Computed values

DFT-r2SCAN run on Ta diffusion along the (11-22)[1-100] symmetric tilt grain boundary in hcp Ru (remark: this method missed its lab check) finished: relative energy of substitutional Ta, referenced to the most stable Ta state there = 0.00 eV, energy difference between the substitutional Ta–vacancy pair on Ru sites and the most stable state of Ta there = 2.13 eV
DFT-r2SCAN run on amorphous InGaZnO_x (In/Ga/Zn molar ratio 1/3/2), Zn atom (bonded to 4 O at 1.94 to 2.03 Å), defect-free, quenched sample 8 (remark: such values missed their lab check; a learned potential made the glass) finished: ⁶⁷Zn C_Q = -9.2 MHz, η_Q = 0.77
transition-state theory on r2SCAN+rVV10 with PBEsol's prefactor run on Au/Hf(0001) (single adatom, B step, triangular microfacet) (remark: this method missed its lab check on barriers; the slab's magnetism may be an artefact) finished: jump rate per path over the step edge to the lower terrace at 25 °C = 4.6 s⁻¹, jump rate per path over the step edge to the lower terrace at 100 °C = 970 s⁻¹, jump rate per path over the step edge to the lower terrace at 250 °C = 430000 s⁻¹, jump rate per path over the step edge to the lower terrace at 400 °C = 1.3e+07 s⁻¹
ωB97X-D3(BJ) run on gaseous Co(SiH3)(CO)3⁻, doublet, rearranged, anion of: tricarbonyl(silyl)cobalt finished: Hirshfeld charge of the cobalt atom = -0.17 e, spin population (Hirshfeld) of the cobalt atom = 0.75
DFT-HSE06 run on monoclinic hafnium oxide (P21/c), C_O–Sn_Hf complex, charge +1, spin 1/2, on the O site with 3 Hf at a mean 2.08 Å, about C1 symmetry, nucleus: Hf with 7 O at 2.04 to 2.25 Å, 3.07 Å from the atom with the most spin (remark: this charge is never the stable one; the isotropic part lacks core polarization) finished: smallest-magnitude principal value of the ¹⁷⁷Hf hyperfine tensor = 18.4 MHz, principal component of A(¹⁷⁷Hf) with the second-largest magnitude = 18.7 MHz, ¹⁷⁷Hf HFC principal value A_ii (greatest in magnitude) = 23.2 MHz
rev-vdW-DF2 run on surface reaction NH2* + O* ⟶ NH* + OH* on the Rh(100) slab (remark: not checked against measurements) finished: energy change of the surface reaction, each species adsorbed on its own = -0.20 eV
DFT-r2SCAN run on N-for-O substitution near the interface of a-SiO2 capping a-InGaZnO4 (model 2), 3.5 Å into the amorphous InGaZnO4 from interface 2 (remark: one site in one model; one charge is only metastable; the glass itself may hold the carrier; includes a wider rearrangement of the stack; the same calculation in HSE06 missed its lab check) finished: thermodynamic transition level ε(+1/0) relative to the valence band maximum of amorphous InGaZnO4 = -0.39 eV
ωB97M-V/C-PCM//B3LYP-D4 run on H3PO4-assisted attack of water on Si(OH)3-OAl(OH)2(H2O) (a cluster representing aluminum silicate) that breaks the Si–O bond in aqueous solution, 3 further explicit waters, etchant at 1 mol/L, associative path (remark: this method missed its lab check; includes the metal's uptake of water; the metal may hold too few waters; forms with a further bridge, which can be much lower, were left out) finished: ΔG of the reactant complex vs. separated reactants (25 °C) = -20.4 kJ/mol, ΔG‡(TS1) vs. separated reactants (Si–O formation + H transfer, 25 °C) = 50.8 kJ/mol, ΔG for forming the first intermediate, an adduct, from the separate reactants at 25 °C = 33.5 kJ/mol, ΔG‡(TS2, H transfer) measured from the separated reactants at 25 °C = 68.2 kJ/mol, Gibbs energy ΔG of the 2nd intermediate (addition complex) relative to the infinitely separated reactants at 25 °C = 31.5 kJ/mol, Gibbs free energy change from the isolated reactants to transition state 3 (silicon–oxygen bond scission) at 25 °C = 39.6 kJ/mol
rev-vdW-DF2 run on η2-CuAl(001) (Al/Cu-terminated, axes b < c < a) with an adlayer of C atoms, 1.23 nm² cell (remark: the surface itself rearranges; lies above a mixture of thinner and denser layers in rev-vdW-DF2) finished: electron work function at a surface coverage of 2.4 nm⁻² = 4.36 eV, Bader net charge per adsorbed species (mean) at 2.4/nm² = -2.21 e, electron work function at a surface coverage of 4.1 nm⁻² = 4.45 eV, Bader net charge per adsorbed species (mean) at 4.1/nm² = -2.22 e, electron work function at a surface coverage of 6.5 nm⁻² = 4.39 eV, Bader net charge per adsorbed species (mean) at 6.5/nm² = -2.24 e
PBEsol on r2SCAN geometries run on an extra Fe atom in fluorosilicate glass (SiOF) with 7% F, mean over cells' lowest sites (remark: not checked against measurements; the glass is a bond-switching model; inside a band) finished: E(3+/2+) - E_VBM = -1.13 eV
HSE06-D3(BJ) on r2SCAN+rVV10 geometries run on a bilayer of HfSSe (S-Hf-Se from the bottom) on HfS2 in AbC CaB stacking, sites lettered from the bottom, anions in capitals, strained to a common lattice (remark: not checked against measurements) finished: change in electrostatic potential from the bottom vacuum to the top vacuum = -29.6 mV
DFT-r2SCAN run on amorphous In-Ga oxide (In:Ga = 2:1), In atom (bonded to 5 O; to 6 O without the defect; 3.92 Å from the defect) at an O vacancy (charge 0; the missing O was bonded to 2 In and 2 Ga; nearest metals In at 1.8 Å, Ga at 1.8 Å, In at 2.1 Å, Ga at 2.3 Å and Ga at 3.7 Å) (remark: not checked against measurements; a learned potential made the glass; with the core hole its sign may differ) finished: initial-state ΔBE(In 1s) vs. the In mean in the defect-free film = 0.49 eV, initial-state In 1s core-level shift (CLS) from the same atom's binding energy in the pristine structure = -0.06 eV
DFT-r2SCAN run on an O vacancy with added N near the interface of amorphous HfO2 on amorphous InGaZn4O7, 0.9 Å into the amorphous InGaZn4O7 from interface 2 (remark: one site in one model; one charge is only metastable; the glass itself may hold the carrier; the defect moves or rebonds away from this site; includes a wider rearrangement of the stack; the same calculation in HSE06 missed its lab check) finished: thermodynamic transition level ε(+4/+3) relative to the valence band maximum of amorphous InGaZn4O7 = 1.37 eV
DFT-r2SCAN run on theta-alumina, F_O, on the O site with 3 Al neighbours at a mean 1.79 Å, net spin 1 μB at charge 0 and 0 μB at charge -1, in a metastable form at charge -1 (remark: one charge is never the lowest (negative U)) finished: ΔQ in the one-dimensional configuration coordinate diagram (0/-1) = 2.93 amu^½ Å, largest atomic displacement between the 0 and -1 charge states = 0.48 angstrom
HSE06 at r2SCAN's lattice run on beta-gallium oxide (C2/m), Be_Ga–Ti_Ga complex, charge 0, at a 4-fold site of Ga and a 6-fold site of Ga, C1 symmetry finished: average distance between the defect Be atom and 2 neighboring O atoms = 1.621 angstrom
DFT-r2SCAN run on Ti replacing Si at the Σ9 (221) symmetric tilt grain boundary about [1-10] in fluorite-type CoSi2, one solute atom per 1.27 nm² (remark: not checked against measurements; the solute relaxes over 1 Å off that site) finished: energy change on moving the solute from a substitutional site in bulk CoSi2 to the most stable segregation site = -1.27 eV
BEEF-vdW on rescaled rev-vdW-DF2 geometries run on Pd-substituted Al3Ta(110) (Al-terminated, one Al → Pd, site depth 5.3 Å) (remark: the same calculation in rev-vdW-DF2 missed its lab check on pure metals) finished: formation energy of substitutional Pd on the Al site (referenced to the elemental solids) = -0.16 eV
DFT-r2SCAN run on a-Ga-Zn-O (cation ratio Ga:Zn = 1:5), O atom (bonded to 4 Zn; 2.94 Å from the defect) at an O vacancy (charge 0; the missing O was bonded to 4 Zn; nearest metals Zn at 1.5 Å, Zn at 1.5 Å, Zn at 1.9 Å, Zn at 2.4 Å and Zn at 3.4 Å) (remark: not checked against measurements; a learned potential made the glass; with the core hole its sign may differ) finished: initial-state ΔBE(O 1s) vs. the O mean in the defect-free film = 0.14 eV, initial-state O 1s core-level shift (CLS) from the same atom's binding energy in the pristine structure = -0.01 eV
harmonic transition-state theory on RPBE//rev-vdW-DF2 run on the reaction CH3CH2OH* → CH3CH2O* + H* on Ir(111) precovered with 1.9 (EtCp) per nm², 1.61 nm² cell (remark: any barrier to entering the layer is left out) finished: log10 of the reactive sticking coefficient at 300 °C, neglecting site blocking by the layer = -12.1
r2SCAN+rVV10 run on amorphous Si2N2O terminated with 1.7 NH2, 3.4 OH and 3.4 NH per nm², surface Si atom (bonded to 2 O and N, and to C of the adsorbate; 1.7 Å below the adsorbate-free surface's top heavy atom) beside reacted CO (turned into CH2NO (with NH2 from the slab, on Si)), coverage 0.85 per nm² (remark: one small patch, and a learned potential made the glass; the surface is metastable, as it has a lower form; other products may be lower) finished: Si–O bond length = 1.63 angstrom, Si–N bond length = 1.71 angstrom, r(Si_surf–C_ads) = 1.91 angstrom
r2SCAN+rVV10 run on CoSi2(001)/Pca2_1-Hf0.5Zr0.5O2(001)/CoSi2(001) junction in short circuit with Si termination of both electrodes, 8 cation planes thick, ordered alloy, fluorite-type CoSi2 strained to fit the film, abrupt single-domain model, polarization counted from cubic fluorite, with 1/2 O removed for each outermost cation at its top interface, polarized away from the top interface, planes counted from the interface that the polarization points away from (remark: not checked against measurements; the electrode is strained by up to 5.1%) finished: PDOS of cation plane 1 at the Fermi level = 0.11 per eV per cation, PDOS of cation plane 2 at the Fermi level = 0.014 per eV per cation, PDOS of cation plane 3 at the Fermi level = 0.00048 per eV per cation, PDOS of cation plane 4 at the Fermi level = 2.5e-05 per eV per cation, PDOS of cation plane 5 at the Fermi level = 3.1e-05 per eV per cation, PDOS of cation plane 6 at the Fermi level = 0.00040 per eV per cation
LAK on r2SCAN geometries run on amorphous InGaZnO_x (In/Ga/Zn molar ratio 4/1/1), O atom (bonded to 1 In, 1 Ga and 2 Zn; 3.09 Å from the defect) at an O vacancy (charge 0; the missing O was bonded to 2 In, 1 Ga and 1 Zn; nearest metals Zn at 1.7 Å, Ga at 1.7 Å, In at 2.4 Å, In at 2.4 Å and Ga at 3.3 Å) (remark: such values missed their lab check; a learned potential made the glass) finished: oxygen-17 quadrupolar coupling C_Q = 2.81 MHz
DFT-r2SCAN run on interstitial oxygen in amorphous indium gallium zinc oxide (In:Ga:Zn = 1:2:1), at a site where it rests at charge 0 as a peroxide ion, with O bonded to Ga at 1.93 Å, Zn at 1.99 Å, and O bonded to Ga at 1.84 Å, Fermi level at the conduction band minimum, against ½O2 (remark: a learned potential made the glass; not checked against measurements, and a related check on crystals missed; a single hole may be bound too weakly; one site in one model) finished: formation energy of the defect in the -1 charge state = -0.17 eV
DFT-r2SCAN run on amorphous In-Ga-Zn oxide (In:Ga:Zn = 2:1:2), O atom (bonded to 1 In, 1 Ga and 2 Zn; 3.75 Å from the defect) at an O vacancy (charge 0; the missing O was bonded to 2 In and 1 Zn; nearest metals In at 1.7 Å, In at 1.9 Å, Zn at 2.0 Å, Zn at 2.9 Å and Ga at 3.6 Å) (remark: not checked against measurements; a learned potential made the glass; with the core hole its sign may differ) finished: initial-state ΔBE(O 1s) vs. the O mean in the defect-free film = 0.30 eV, initial-state O 1s core-level shift (CLS) from the same atom's binding energy in the pristine structure = 0.00 eV
r2SCAN+rVV10//rev-vdW-DF2 run on WOCl4(ads) → WOCl3(ads) + Cl(ads) on WSi2(112) (tetragonal, Si termination, I precoverage 5.6 nm⁻²), 1.24 nm² cell (remark: the same calculation in rev-vdW-DF2 missed its lab check on clean surfaces' barriers; the surface itself rearranges; the layer rearranges into a higher form than its reference, and a lower one may exist; the layer has a lower arrangement that the search missed; the barrier may be too high, as the path starts above the reactants' lowest state; the saddle has no imaginary mode on a rigid slab; may include a further rebuilding of the surface) finished: activation energy from the adsorbed reactant = 0.73 eV
r2SCAN-D4//rev-vdW-DF2 run on solid Cr(C6H7N)(CO)3 (C6H7N has SMILES Nc1ccccc1), molecular crystal, space group P-1, 2 formula units per primitive cell (remark: the same calculation in rev-vdW-DF2 missed its lab check on differences between like compounds; melting and decomposition are ignored; this method overstates metal-organics' vapor pressures, on average over tenfold) finished: log10(p_vap/Pa) at 25 °C = -4.6, log10(p_vap/Pa) at 125 °C = 0.6, log10(p_vap/Pa) at 175 °C = 2.3, log10(p_vap/Pa) at 225 °C = 3.6, sublimation temperature at 1 Torr vapor pressure = 444 K
rev-vdW-DF2//r2SCAN+rVV10 run on LaF3(0001) facet, reaction La* + 3 F* + CF3COOH(g) → La vacancy + LaF2(CF3COO)(g) + HF(g) at a top La atom (originally bonded to 9 F), 1.33 nm² cell (remark: r2SCAN+rVV10 missed its lab check on which materials etch) finished: overall reaction energy, normalised to the number of atoms removed = 5.12 eV
DFT-r2SCAN run on osmium monosilicide (OsSi) (Pm-3m), freestanding 0.76 nm (111) film, 9 atomic layers, both faces Si-terminated (remark: not checked against measurements) finished: E − E_bulk per atom (0 K, μ of excess atoms set to that of diamond-cubic Si) = 0.324 eV per atom, surface energy per nominal area at 0 K (excess atoms referenced to diamond-cubic Si) = 1.56 J m⁻²
RPBE//r2SCAN+rVV10 run on otherwise H-terminated InN(0001), reaction SiH3* + H* → SiH4(g) (recombinative desorption) at two neighbouring top atoms (In-SiH3 and In-H), H on three top atoms in four, 1.30 nm² cell (remark: r2SCAN+rVV10 missed its lab check on barriers; its electronic state is in doubt) finished: reaction barrier = 1.21 eV, ΔE‡_rev (adsorbed products) = 0.58 eV
DFT-HSE06 run on gallium phosphide (GaP), Ru_Ga, charge -1, spin 1, about C3v symmetry, nucleus: Ga with 4 P at 2.34 to 2.37 Å, 3.85 Å from the atom with the most spin, mean of 6 alike (remark: the ground state is unsure) finished: ∫(ρ↑ − ρ↓) dV over the atom's Voronoi cell = 0.029 electrons, net s-electron spin within the atom's projector augmented-wave sphere = 0.008 electrons, p contribution to the site's PAW-sphere spin magnetisation = 0.009 electrons, atomic d spin population ρ_d (PAW sphere) = 0.007 electrons
r2SCAN-D4//ωB97X-D3(BJ) run on gas-phase proton-transfer reaction SiH2F2 + H2 → SiH3F + HF (remark: the same calculation in ωB97M-V missed its lab check on activation energies) finished: 298 K activation enthalpy for the singlet channel measured from the separated-reactant asymptote = 231.7 kJ/mol
ωB97X-D3(BJ) run on GaH2(C2H5) + SiH4 → GaH3 + SiH3CH2CH3 TS (ligand exchange, gas phase), singlet path finished: distance between the Ga and C atoms of the bond being broken = 2.15 angstrom, Mayer bond order (MBO) of the Ga–C bond being broken = 0.52, distance between the Si and H atoms of the bond being broken = 1.73 angstrom, Mayer bond order (MBO) of the Si–H bond being broken = 0.41, forming Ga–H bond length = 1.66 angstrom, Mayer bond order of the incipient Ga···H bond = 0.49